KTaO$_{3}$/LaAl$_{x}$Lu$_{1-x}$O$_{3}$ (x = 0.5) heterojunction on SrTiO$_{3}$(001) / a dielectric-dependent hybrid + spin-orbit coupling / VBO (KTaO$_{3}$ − LaAl$_{0.5}$Lu$_{0.5}$O$_{3}$) -0.413 eV / computed bandgap of KTaO$_{3}$ 3.854 eV / computed bandgap of LaAl$_{0.5}$Lu$_{0.5}$O$_{3}$ 6.658 eV